Calculated properties

compound  symmetry  case  lab value  functional  remark  result
CdSe  P63mc  Ca replacing Cd at the I_2 fault, (0001) plane,, net charge 0 e  -  PBEsol on rescaled r2SCAN geometries (VASP)  not checked against measurements  E_seg at the site nearest the fault plane, negative for binding 0.039 eV; segregation energy at the lowest-energy site near the fault (negative = bound) 0.019 eV
Ti at the Σ5 (210)[001] symmetric tilt grain boundary in fcc Al  -  substituting for Al, 5.61 solute atoms per nm²  -  PBEsol + Landauer transport  the same calculation in r2SCAN missed its lab check on pure metals' clean boundaries; the solute changed the boundary's structure; may not be converged  excess specific resistance relative to the clean boundary 0.552 fΩ m²; resistance-area product 0.938 fΩ m²; electron reflection coefficient R (mean) 58.4 %; ballistic Landauer conductance per unit area 0.6225 ×10¹⁵ S/m²
iPr-dad adsorbed on Al-terminated NiAl(100)  -  iPr-dad: 1,4-diisopropyl-1,4-diazabutadiene  -  rev-vdW-DF2  -  ΔE_ZPE upon adsorption -0.02 eV; Bader charge on the adsorbate (net) -3.06 e; adsorbate-induced work function change, one adsorbate per 1.49 nm² -0.60 eV; top harmonic vibrational frequency of the adsorbed species 3009 cm⁻¹
HfF4(100) slab  -  reaction Hf(OiPr)4* → Hf vacancy + Hf(OiPr)4(g) at a top Hf atom (originally bonded to 6 F), lateral cell area of 1.52 nm²  -  HSE06-D3(BJ)//r2SCAN+rVV10  not checked against measurements; a state may be metastable  etch product desorption energy 3.99 eV
the reaction SiH3CH3* → CH3* + SiH3* on Si-terminated tetragonal MoSi2(112) precovered with 5.6 I per nm²  -  1.24 nm² cell  -  rev-vdW-DF2  the barrier may be far too high, as the path may not begin at the reactant's lowest pose; the surface itself rearranges; the layer rearranges into a higher form than its reference, and a lower one may exist; the search may have missed a lower arrangement of the layer  breaking C-Si bond distance at the TS 2.26 Å; abs(ν_imag) at the TS, rigid slab 338 cm⁻¹; total net Bader charge of the adsorbed species in the TS geometry -0.17 e; zero-point energy correction to the forward activation energy -0.05 eV
reaction Ru(MeCp)2* → Ru(MeCp)* + (MeCp)* on Ru(0001) precovered with 1.3 (MeCp) per nm²  -  simulation cell of 1.59 nm² in the surface plane  -  optB88-vdW//rev-vdW-DF2  the same calculation in rev-vdW-DF2 missed its lab check on clean surfaces' barriers; DFT didn't follow the whole path  transition-state energy relative to the adsorbed reactant 1.47 eV; apparent activation energy relative to the gas-phase reactant 0.45 eV
amorphous oxide of Ga and Zn in the atomic ratio 1:1  -  O atom (bonded to 2 Ga and 1 Zn; 3.02 Å from the defect) at an O vacancy with one H 2.2 Å away (charge -1; as H on metal; the missing O was bonded to 2 Ga and 2 Zn; the metals nearest to the vacant site are Ga at 1.4 Å, Ga at 1.6 Å, Zn at 2.1 Å, Zn at 2.6 Å and Zn at 2.7 Å)  -  r²SCAN  such values missed their lab check; a learned potential made the glass; metals trap two of the electrons  oxygen-17 quadrupolar coupling C_Q 5.53 MHz; EFG tensor asymmetry 0.47
gas-phase protolysis Cu(hfac)(vtms) + H2O2 → Cu(vtms)(OOH) + Hhfac  -  Hhfac: hexafluoroacetylacetone (enol), hfac: hexafluoroacetylacetonate, vtms: vinyltrimethylsilane, SiC5H12  -  ωB97X-D3(BJ)  -  new Cu–O bond length in the first product 1.82 Å; Mayer bond order of the first product's new copper–oxygen bond 0.83; partial atomic charge (Hirshfeld) on Cu in product 1 0.42 e; distance between the newly bonded H and O atoms in the second product 0.99 Å; Mayer bond index for the H-O bond formed in the second product 0.88
a-InGaZnO (In:Ga:Zn = 10:1:1)  -  Ga atom (with a share of the trapped electrons; neighbours O at 1.86, 1.88 and 1.96 Å; nearest metal In at 2.78 Å; 1.81 Å from the defect) at an O vacancy (charge 0; the missing O was bonded to 2 In and 1 Ga; nearest metals In at 1.7 Å, Ga at 1.8 Å, In at 2.6 Å, Zn at 3.7 Å and Ga at 3.8 Å)  -  r²SCAN  not checked against measurements; a learned potential made the glass; with the core hole its sign may differ  Ga 1s binding energy shift in the initial-state approximation, relative to the Ga mean in the pristine film 0.72 eV; initial-state ΔBE(Ga 1s) vs. the same atom without the defect 0.34 eV
monoclinic ZrO2  P21/c  Pb on Zr's site, charge -1, spin 1/2, about C1 symmetry, nucleus: Zr with 7 O at 2.00 to 2.28 Å, 3.95 Å from the atom with the most spin  -  PBEsol on HSE06 geometries  this charge is never the stable one; the isotropic part is numerically unsure by about 3 MHz; the isotropic part lacks core polarization  ⁹¹Zr Fermi contact term A_iso -2.62 MHz
HCOO adsorbed on Mo(110) already carrying 4.5 N(CH3)2 adsorbates per square nanometre  -  simulation cell of 1.12 nm² in the surface plane  -  rev-vdW-DF2  this method missed its lab check on clean surfaces; the layer rearranges into a higher form than its reference, and a lower one may exist; an adsorbed state may be short-lived  formation energy taking H2O(g), CH4(g) and H2(g) as reference states 0.54 eV; ΔE_ads relative to the clean surface (positive = weaker adsorption) 0.70 eV
CMo  P-6m2  Be diffusing by the vacancy mechanism, occupying the C lattice site, associated with a missing C atom  -  RPBE on r2SCAN geometries  not checked against measurements  impurity–vacancy binding energy (positive if attractive) 0.38 eV
wurtzite Ga0.67Sc0.33N(0001) thin-film capacitor with its top and bottom Mo(110) electrodes shorted together  -  8 ML (cation planes), zigzag-chain ordering of the minority cation, bcc Mo coherently strained to the film, one domain  -  r2SCAN+rVV10  not checked against measurements  lower principal epitaxial strain of the electrode on the film (tensile positive) -3.3 %; major principal strain imposed on the electrode to fit the film (positive in tension) 5.2 %
NH2 on GaN(0001) where there are three Cl to every four outermost Ga atoms  -  not dissociated, surface concentration 0.95E14 cm-2  -  ωB97M-V//r2SCAN+rVV10  not checked against measurements; distant slab atoms move, so it may depend on the cell's size; the slab has an unscreened polarization field  ΔE_ads (negative means binding) -1.51 eV
(101) face of α-cristobalite SiO2, hydroxylated with 4.9 single silanols per nm², then loaded with 2.5 HCl per nm²  -  one impact of a neutral 50 eV Ar atom, incident along the normal, on a line that passes 1.64 Å from O 0.3 Å below the top and 1.97 Å from H at the top, slab at 0 K, depths below the host's highest atom, negative above it  -  r2SCAN molecular dynamics  one trajectory, not a mean  instantaneous penetration depth of the projectile at 0.8 fs -3.95 Å; instantaneous penetration depth of the projectile at 5 fs -3.30 Å; instantaneous penetration depth of the projectile at 9.2 fs -2.65 Å; instantaneous penetration depth of the projectile at 13.4 fs -2.00 Å; instantaneous penetration depth of the projectile at 17.6 fs -1.35 Å; instantaneous penetration depth of the projectile at 21.8 fs -0.70 Å
CoFe  Pm-3m  [100] tensile deformation with full transverse and shear relaxation  -  PBEsol  -  total magnetic moment of the 2-atom cell at a tensile strain of 0% 4.46 μ_B; total magnetic moment of the 2-atom cell at a tensile strain of 1% 4.46 μ_B; total magnetic moment of the 2-atom cell at a tensile strain of 2.5% 4.46 μ_B; total magnetic moment of the 2-atom cell at a tensile strain of 5% 4.45 μ_B; total magnetic moment of the 2-atom cell at a tensile strain of 7.5% 4.43 μ_B; total magnetic moment of the 2-atom cell at a tensile strain of 10% 4.37 μ_B
SnSSe(Se-Sn-S)/HfSe2 in AbC BcA stacking, SnSSe on top and its atoms listed from the bottom  -  sites labeled bottom to top, uppercase for anions and lowercase for cations, strained to the same lattice parameter  -  r2SCAN+rVV10  not checked against measurements  valence-band maximum (VBM) at Γ vs. vacuum above the slab -6.245 eV; fraction of the VBM probability density in layer 1 from the bottom 99 %; fraction of the VBM probability density in layer 2 from the bottom 1 %; energy of the conduction band bottom at M with the top-side vacuum level set to zero -5.494 eV; fraction of the CBM state localized on layer 1 from the bottom 40 %; fraction of the CBM state localized on layer 2 from the bottom 60 %
In-O bond breaking by OH⁻(aq) in In2O3 modeled as an InCl2(H2O)-OIn(OH)2(H2O) cluster  -  with 3 extra water molecules treated explicitly, 1 mol L⁻¹ etchant, via hydrolysis  -  PBE0-D3(BJ)/SMD//B3LYP-D4  this method missed its lab check; the change with temperature is unreliable; the metal has fewer neighbors than in many solids, so may react far more easily than its film; the metal may hold too few waters; ωB97M-V's barriers on metals are below measured ones; forms with a further bridge, which can be much lower, were left out  log10 of the pseudo-first-order Eyring rate constant per bond in s⁻¹ at 80 °C and 1 mol/L etchant 9.5
W  Im-3m  (411) surface plane, non-reconstructed, misoriented from the (211) plane  work function = 4.4 eV (bcc, single crystal, (411) face)  LDA on rescaled PBEsol geometries  not checked against measurements  electron work function 4.33 eV
GaN with SiO2 films on its polar faces  -  Ga dangling bond (backed by three N) with Ge in place of the Ga (charge +1; spin moment 1 μB; 0.7 Å into the GaN from the interface at the Ga face (0001) of GaN; nearest its centre are Ge at 0.0 Å, N at 1.9 Å and N at 1.9 Å) in a stack  -  PBEsol on HSE06 geometries  atoms' shifts narrowly missed their lab check; one small model of the interface  defect-induced initial-state O 1s core-level shift for one atom 3.2 Å from the defect center 0.65 eV; defect-induced initial-state Ga 2p core-level shift for one atom 3.3 Å from the defect center 0.63 eV; defect-induced initial-state N 1s core-level shift for one atom 3.3 Å from the defect center 0.49 eV; defect-induced initial-state O 1s core-level shift for one atom 3.3 Å from the defect center 0.51 eV; defect-induced initial-state O 1s core-level shift for one atom 3.4 Å from the defect center 0.51 eV
lone Au adatom at a step of Pt(100) whose edge runs along a close-packed row  -  -  -  r2SCAN+rVV10  this method missed its lab check on barriers; the program warned about an electronic state  hopping activation energy on the upper side of the step, on the terrace 0.646 eV; energy barrier for hops parallel to the step, at its lower edge 0.423 eV; E_a for step descent by hopping (initial state at the upper step edge) 0.669 eV; E_ES (hopping), descent saddle relative to terrace saddle 0.006 eV; activation energy for step descent via the exchange mechanism, starting at the upper edge 1.226 eV; E_ES (exchange), descent saddle relative to terrace saddle 0.563 eV
the aqueous cleavage of the Sn-O bond of Sn(OH)-OSnOH (a cluster model of SnO) by H2O2 (keeping its O-O bond)  -  3 further explicit waters, etchant at 1 mol/L, a path on which the metal first binds the new group  -  ωB97M-V/SMD//B3LYP-D4  this method missed its lab check; in ωB97M-V/SMD it lies below a neighboring minimum, so is no barrier from that side; includes the metal's uptake of water; the metal may hold too few waters; forms with a further bridge, which can be much lower, were left out  Gibbs energy change from the separated reactants to transition state 2 (formation of the Sn–O bond accompanied by hydrogen transfer) at 25 °C -71.2 kJ mol⁻¹
reaction Ni(acac)2* → Ni(CH3C(O)CHC(CH2)O)(acac)* + H* on Ni/Si-terminated NiSi(111) precovered with 3.9 I per nm²  -  1.54 nm² cell, acac: acetylacetonate  -  RPBE//rev-vdW-DF2  it binds differently on the clean surface  ΔΔE_TS (covered − clean, each vs. gas phase) 2.47 eV
Al3Ti  I4/mmm  freestanding [001]-oriented nanowire, 0.75 nm in diameter,, D0₂₂ structure, 24 atoms per repeat, Al18Ti6  -  r²SCAN  partly reconstructed from the ideal cut; magnetic here, unlike the bulk, perhaps spuriously  broadened density of states at the Fermi level (E_F in the band gap) 0.115 states/(eV atom)